| Formula | Space group | System | Theory | Remark | Result |
|---|---|---|---|---|---|
| SrGeS2 | P4/mmm, no. 123 | - | DFT-PBEsol | - | direction-averaged hole mass m_h (harmonic mean) 0.102 m0; Voigt–Reuss–Hill shear modulus 34.34 GPa; aggregate Young's modulus Y (VRH) 86.88 GPa; elastic constant C11 110.4 GPa; elastic constant C12 54.23 GPa |
| Ag2AlGaSe4 | I-4, no. 82 | - | DFT (r2SCAN) | - | direction-averaged hole mass m_h (harmonic mean) 0.382 m0; median energy of optical transitions 5.339 eV |
| C9H6FNO3Se | P-1 | on the lattice of C9H6FNO3S | rVV10 | doubtful: two programs disagree under rVV10 | direction-averaged hole mass m_h (harmonic mean) 3.131 m0 |
| Be3CdHg3S7 | R3m | +1% uniaxial strain along [0001], other dimensions held | DFT-PBEsol | doubtful: the gap is so narrow that the bands may be inverted | direction-averaged hole mass m_h (harmonic mean) 0.180 m0 |
| K2AgCuTe2 | P-6m2 | - | DFT-PBEsol | - | direction-averaged hole mass m_h (harmonic mean) 0.131 m0; Voigt–Reuss–Hill shear modulus 17.47 GPa; aggregate Young's modulus Y (VRH) 43.85 GPa; elastic constant C11 84.64 GPa; elastic constant C12 37.98 GPa |
| KYIn2Cl6 | R3, no. 146 | - | SCAN | - | direction-averaged hole mass m_h (harmonic mean) 4.048 m0 |
| AgGa4AlSe8 | P-42m, no. 111 | - | PBEsol+D3(BJ) | - | direction-averaged hole mass m_h (harmonic mean) 0.839 m0 |
| K2SrCdSb2 | P-4m2, no. 115 | lattice parameters set to Rb2SrCdSb2 values | AK13 | doubtful | direction-averaged hole mass m_h (harmonic mean) 0.849 m0 |
| BaSe | P6_3/mmc, no. 194 | - | DFT (r2SCAN) | - | direction-averaged hole mass m_h (harmonic mean) 0.535 m0 |
| Cs4Au2SbP | Amm2, no. 38 | - | DFT-PBEsol | - | direction-averaged hole mass m_h (harmonic mean) 0.860 m0; Voigt–Reuss–Hill shear modulus 5.40 GPa; aggregate Young's modulus Y (VRH) 14.65 GPa; polycrystalline Poisson's ratio ν (Hill average) 0.356; polycrystalline longitudinal sound velocity 2.003 km s⁻¹ |
| In2Si2O7 | C2/m, no. 12 | +0.8% uniaxial strain parallel to [001] | DFT (r2SCAN) | doubtful | direction-averaged hole mass m_h (harmonic mean) 2.297 m0 |
| NiNb2O6 | Cmmm, no. 65 | - | DFT (r2SCAN) | not the ground state | direction-averaged hole mass m_h (harmonic mean) 2.573 m0; largest local spin magnetic moment μ_spin 1.655 μ_B |
| chalcopyrite CuBSe2 | I-42d | -1.5% biaxial strain in the (001) plane | DFT-PBEsol | - | direction-averaged hole mass m_h (harmonic mean) 0.353 m0; median energy of optical transitions 4.482 eV; energy relative to the unstrained structure 3.585 meV per atom; average in-plane stress (tensile positive) -2.288 GPa |
| HfZrMo4O16 | C2 | at 20 GPa | DFT (r2SCAN) | - | direction-averaged hole mass m_h (harmonic mean) 2.660 m0 |
| SrMg2Sb2O8 | P-3, no. 147 | lattice parameters set to SrMg2P2O8 values | DFT (r2SCAN) | doubtful | direction-averaged hole mass m_h (harmonic mean) 5.041 m0 |
| fcc Ar | Fm-3m, no. 225 | - | r²SCAN+D3(BJ) | doubtful | direction-averaged hole mass m_h (harmonic mean) 2.753 m0 |
| LiCN | Pnma, no. 62 | - | MN15-L | doubtful | direction-averaged hole mass m_h (harmonic mean) 3.723 m0 |
| Li2TlAsS4 | I-42m, no. 121 | +1.5% biaxial strain in (100), no Poisson relaxation | DFT (r2SCAN) | doubtful | direction-averaged hole mass m_h (harmonic mean) 0.569 m0 |
| PbAs2O6 | P-31m, no. 162 | under an applied pressure of 7.5 GPa | GLLB-SC | - | direction-averaged hole mass m_h (harmonic mean) 0.669 m0 |
| YAlGeO5 | Pbam, no. 55 | under biaxial strain of +3% in the (010) plane | DFT-PBEsol | doubtful | direction-averaged hole mass m_h (harmonic mean) 1.483 m0 |
| HfSn2SSe5 | P3m1, no. 156 | -1.5% uniaxial strain parallel to [1-100] | r²SCAN+D3(BJ) | - | direction-averaged hole mass m_h (harmonic mean) 0.500 m0; energy relative to the unstrained structure 2.106 meV per atom; uniaxial tensile stress (negative in compression) -1.734 GPa |
| BaZrIrAl | F-43m, no. 216 | - | mTASK | doubtful: the gap is so narrow that the bands may be inverted | direction-averaged hole mass m_h (harmonic mean) 0.204 m0 |
| Sr2ZrTiO6 | P4/mmm, no. 123 | - | DFT-PBEsol | doubtful | direction-averaged hole mass m_h (harmonic mean) 1.373 m0 |
| HfSiO4 | Cmmm, no. 65 | - | DFT (LDA) | - | direction-averaged hole mass m_h (harmonic mean) 1.625 m0 |
| rosiaite (PbSb2O6) | - | uniaxial [1-100] strain of +1.5%, laterally clamped | DFT-PBEsol | - | direction-averaged hole mass m_h (harmonic mean) 0.682 m0; energy relative to the unstrained structure 2.035 meV per atom; uniaxial tensile stress (negative in compression) 3.319 GPa |
| Cs2Au2SeS5 | C2, no. 5 | - | TPSS | doubtful | direction-averaged hole mass m_h (harmonic mean) 1.922 m0 |
| MgHgS2 | C2/c, no. 15 | - | SCAN+rVV10 | - | direction-averaged hole mass m_h (harmonic mean) 0.800 m0 |
| RbCdCl2Br | P4/mmm, no. 123 | -1% uniaxial strain parallel to [001] | EV93 | - | direction-averaged hole mass m_h (harmonic mean) 0.607 m0 |
| CuGaTi2O6 | R3, no. 146 | under biaxial strain of -1.2% in the (10-10) plane | DFT-PBEsol | doubtful | direction-averaged hole mass m_h (harmonic mean) 3.939 m0 |
| BaTa2S6 | C2/m | -1% biaxial strain in the (100) plane | DFT-PBEsol | - | direction-averaged hole mass m_h (harmonic mean) 0.464 m0; energy relative to the unstrained structure 1.600 meV per atom; average in-plane stress (tensile positive) -0.817 GPa |
| C2H4O2SSe | Pc, no. 7 | - | r²SCAN+D3(BJ) | - | direction-averaged hole mass m_h (harmonic mean) 1.620 m0 |
| SnO | Cmce, no. 64 | - | DFT (LDA) | doubtful: it relaxed to a cell whose proportions differ from the given one's by over 8% | direction-averaged hole mass m_h (harmonic mean) 0.785 m0 |